Formula & Symmetry & Theory & Hill-averaged shear modulus G$_H$ [GPa] & Polycrystalline Young's modulus (Hill) [GPa] & Elastic stiffness constant C$_{11}$ [GPa] & Elastic stiffness constant C$_{12}$ [GPa] & Elastic stiffness constant C$_{13}$ [GPa] \\
\hline
Al$_2$MgSe$_4$ & #111 & GGA-PBEsol & 19.15 & 49.71 & 61.17 & 45.63 & 27.29 \\